Computed values

## K1 Li1 Te1 (space group #129), -1.5% equibiaxial strain in (001)
r²SCAN+D3(BJ) results
remark: doubtful
hole effective mass (harmonic mean over directions): 0.682 m_e

## O8 Sn1 Zn6 (space group #225)
WC results
hole effective mass (harmonic mean over directions): 0.820 m_e

## ordered In₀.₅Ga₀.₅P (space group #156)
DFT-PBE results
hole effective mass (harmonic mean over directions): 0.182 m_e

## HfSiO₄ (hafnium silicate) (space group #5), at 3 GPa
DFT (LDA) results
remark: doubtful
hole effective mass (harmonic mean over directions): 2.982 m_e

## cubic barium titanate (space group #221)
WC results
remark: doubtful
hole effective mass (harmonic mean over directions): 1.098 m_e

## ordered Si₀.₅Ge₂.₅N₄ (space group #6)
PBE+D3 results
remark: doubtful
hole effective mass (harmonic mean over directions): 6.913 m_e

## Ga1 O6 Sc3 (space group #146), at 4 GPa
DFT-PBE results
remark: doubtful
hole effective mass (harmonic mean over directions): 1.387 m_e

## ScPbAsI2 (space group P-6m2)
r²SCAN+rVV10 results
remark: doubtful
hole effective mass (harmonic mean over directions): 1.321 m_e

## Ta₂O₅ (tantalum pentoxide) (space group #8), shear strain of +2.25% between the [001] and [010] directions
LAK results
hole effective mass (harmonic mean over directions): 2.326 m_e

## Ta3N5 (space group Cmcm)
DFT-PBEsol results
hole effective mass (harmonic mean over directions): 0.522 m_e

## Al1 Ga1 In2 O6 (space group #146)
DFT-PBE results
hole effective mass (harmonic mean over directions): 1.739 m_e
Voigt–Reuss–Hill shear modulus: 78.72 GPa
E_VRH: 203.3 GPa
single-crystal elastic constant C11: 320.2 GPa
single-crystal elastic constant C12: 142.9 GPa

## Cd6 S3 Se2 Te1 (space group #8), +1% equibiaxial strain in (001)
DFT-PBE results
remark: doubtful
hole effective mass (harmonic mean over directions): 0.251 m_e

## Na1 Sb1 Te2 (space group #166)
DFT-PBEsol results
remark: doubtful
hole effective mass (harmonic mean over directions): 0.468 m_e

## Hf1 O2 S1 Sn1 (space group #123), at 6 GPa
DFT-r2SCAN results
hole effective mass (harmonic mean over directions): 0.118 m_e

## chalcopyrite lithium indium telluride
DFT-PBEsol results
hole effective mass (harmonic mean over directions): 0.338 m_e
Voigt–Reuss–Hill shear modulus: 10.32 GPa
E_VRH: 27.34 GPa
single-crystal elastic constant C11: 33.19 GPa
single-crystal elastic constant C12: 19.80 GPa

## Cd1 Pb1 S1 Se1 (space group #160)
DFT (LDA) results
hole effective mass (harmonic mean over directions): 0.437 m_e

## Pb2TiHfO6 (space group Pmm2)
DFT-PBE results
remark: doubtful
hole effective mass (harmonic mean over directions): 0.504 m_e

## tetragonal calcium chloride
DFT-PBEsol results
hole effective mass (harmonic mean over directions): 2.107 m_e

## Ge1 O6 Zr2 (space group #21)
PBE+U results
remark: doubtful
hole effective mass (harmonic mean over directions): 3.256 m_e

## ordered Sn₀.₂₅Si₀.₇₅C (space group #215), +1% (111) biaxial strain, out-of-plane dimension fixed
DFT-PBEsol results
hole effective mass (harmonic mean over directions): 0.602 m_e
energy relative to the unstrained structure: 3.591 meV atom⁻¹
avg. in-plane stress (+ = tension): 4.970 GPa

## InSe, sheet, -1.5% biaxial strain in its plane
MS2 results
hole effective mass (harmonic mean over directions): 5.046 m_e

## O6 Sn3 Ti1 (space group #123)
RPBE results
hole effective mass (harmonic mean over directions): 0.393 m_e

## In1 N4 Sc2 Y1 (space group #25), -2% equibiaxial strain in (001)
DFT-r2SCAN results
hole effective mass (harmonic mean over directions): 0.476 m_e
energy relative to the unstrained structure: 14.03 meV atom⁻¹
avg. in-plane stress (+ = tension): -8.839 GPa

## ordered MoSe₀.₅S₁.₅, two-dimensional crystal, uniaxial Δa/a0 = -0.8%, with a the shortest lattice vector
PW91 results
hole effective mass (harmonic mean over directions): 0.606 m_e

## Al2 In1 N6 Sc3 (space group #2), P1̄ ordering, 43% unlike pairs
DFT (LDA) results
hole effective mass (harmonic mean over directions): 0.491 m_e

## wurtzite GaN (space group P63mc), +1% biaxial strain in the (0001) plane
GLLB-SC results
hole effective mass (harmonic mean over directions): 0.453 m_e
measured: unstrained GaN (P63mc): hole mass 0.6 m_e (300 K)

## Al1 Ga1 Hg1 S4 (space group #3), shear strain of +3% between the [010] and [100] directions
DFT-PBEsol results
remark: doubtful
hole effective mass (harmonic mean over directions): 0.493 m_e

## I1 In1 Na1 P1 (space group #160)
optB88-vdW results
hole effective mass (harmonic mean over directions): 0.326 m_e

## Ag1 Lu1 S2 (space group #141), +1.6% equibiaxial strain in (100)
DFT-PBE results
hole effective mass (harmonic mean over directions): 0.541 m_e

## MgZrO3 (space group Pm-3m)
revPBE results
remark: doubtful
hole effective mass (harmonic mean over directions): 1.637 m_e

## Hf1 O8 Si3 (space group #3), +0.75% equibiaxial strain in (001)
DFT (LDA) results
remark: doubtful
hole effective mass (harmonic mean over directions): 2.140 m_e

## S2 Se2 Sn1 Zr1 (space group #164)
PBE+D3(BJ) results
hole effective mass (harmonic mean over directions): 0.543 m_e